First-principles data

Calculations on BaPt3O4 (Pm-3n) with DFT-r2SCAN yield a shear modulus μ of 74 GPa and a Young's modulus E of 196 GPa.

With DFT (LDA), we obtain for Ti2W5N8 (Cmmm) a shear modulus μ of 89 GPa and a Young's modulus E of 243 GPa.

Calculations on Na8Mg9Al6SiP16 (Cm, no. 8) with DFT-r2SCAN yield a shear modulus μ of 29 GPa and a Young's modulus E of 71 GPa.

With r2SCAN+rVV10, we obtain for CsSc16Hf6Te36 (P2/m, no. 10) a shear modulus μ of 13 GPa and a Young's modulus E of 33 GPa.

Calculations on mixed-valence perovskite CsAuI3 with r2SCAN+rVV10 yield a shear modulus μ of 7 GPa and a Young's modulus E of 19 GPa.

Calculations on ThGeO (Cmcm) with DFT-r2SCAN yield a shear modulus μ of 65 GPa and a Young's modulus E of 165 GPa.

Calculations on Lu6CoV5O24 (F222) with r2SCAN+U yield a shear modulus μ of 57 GPa and a Young's modulus E of 152 GPa.

Calculations on CsSc13Ti6S32 (P2/m, no. 10) with r2SCAN+rVV10 yield a shear modulus μ of 15 GPa and a Young's modulus E of 37 GPa.

Calculations on CoIrZnAl (F-43m, no. 216) with DFT-r2SCAN yield a shear modulus μ of 94 GPa and a Young's modulus E of 242 GPa.

With DFT-r2SCAN, we obtain for KY4Th3As6Te2 (R-3m, no. 166) a shear modulus μ of 40 GPa and a Young's modulus E of 100 GPa.

With DFT-r2SCAN, we obtain for Ag16Cd7TcSi8Te8Se24 (Cm, no. 8) a shear modulus μ of 14 GPa and a Young's modulus E of 38 GPa.

Calculations on MgRu8Zn (P2/m) with DFT-r2SCAN yield a shear modulus μ of 126 GPa and a Young's modulus E of 318 GPa.

With r2SCAN+rVV10, we obtain for KTi12Sn2Bi4Sb8 (Pmm2, no. 25) a shear modulus μ of 21 GPa and a Young's modulus E of 55 GPa.

With r2SCAN+rVV10, we obtain for Mg8Hg7TcSe8S8 (R3m, no. 160) a shear modulus μ of 15 GPa and a Young's modulus E of 40 GPa.

Calculations on Ce7Ni2O16 (I4_1/amd, no. 141) with r2SCAN+U yield a shear modulus μ of 73 GPa and a Young's modulus E of 193 GPa.

Calculations on Cd2SnSF4 (R-3m, no. 166) with DFT-r2SCAN yield a shear modulus μ of 27 GPa and a Young's modulus E of 74 GPa.

Calculations on Ca2HgGa (Fm-3m, no. 225) with DFT-r2SCAN yield a shear modulus μ of 23 GPa and a Young's modulus E of 59 GPa.

With r2SCAN+rVV10, we obtain for CsTaO3 (C2/m, no. 12) a shear modulus μ of 28 GPa and a Young's modulus E of 74 GPa.

Calculations on Tm2BeO4 (Pnma, no. 62) with DFT-r2SCAN yield a shear modulus μ of 71 GPa and a Young's modulus E of 180 GPa.

Calculations on Pd7Tl (P4/mmm, no. 123) with DFT-r2SCAN yield a shear modulus μ of 41 GPa and a Young's modulus E of 112 GPa.

Calculations on Cs2Ba4Ag2Au21 (C2/m, no. 12) with DFT-r2SCAN yield a shear modulus μ of 11 GPa and a Young's modulus E of 29 GPa.

Calculations on SiTeS (I212121) with r2SCAN+rVV10 yield a shear modulus μ of 18 GPa and a Young's modulus E of 44 GPa.

With r2SCAN+rVV10, we obtain for InMo2O4 (P-1, no. 2) a shear modulus μ of 37 GPa and a Young's modulus E of 93 GPa.

Calculations on NaTh2Ga2Ge2N2 (R-3m, no. 166) with r2SCAN+rVV10 yield a shear modulus μ of 27 GPa and a Young's modulus E of 72 GPa.

With DFT-PBEsol, we obtain for Ti2Al5Ge (Cmmm, no. 65) a shear modulus μ of 93 GPa and a Young's modulus E of 220 GPa.

With r2SCAN+rVV10, we obtain for Ta2HgC (P6_3/mmc, no. 194) a shear modulus μ of 104 GPa and a Young's modulus E of 266 GPa.

With r2SCAN+rVV10, we obtain for Bi4Si3S12 (I-43d) a shear modulus μ of 24 GPa and a Young's modulus E of 56 GPa.

With DFT-PBEsol, we obtain for Ni2Ir3Ge3 (Pbam) a shear modulus μ of 37 GPa and a Young's modulus E of 104 GPa.

With DFT-r2SCAN, we obtain for MgCoCrO4 (Imma, no. 74) a shear modulus μ of 78 GPa and a Young's modulus E of 206 GPa.

Calculations on InTi3N2 (P63/mmc) with DFT-r2SCAN yield a shear modulus μ of 119 GPa and a Young's modulus E of 293 GPa.

With DFT-PBEsol, we obtain for TaNb2Au (P4/nmm, no. 129) a shear modulus μ of 52 GPa and a Young's modulus E of 144 GPa.

Calculations on LaPt (P6_3/mmc, no. 194) with DFT-PBEsol yield a shear modulus μ of 25 GPa and a Young's modulus E of 70 GPa.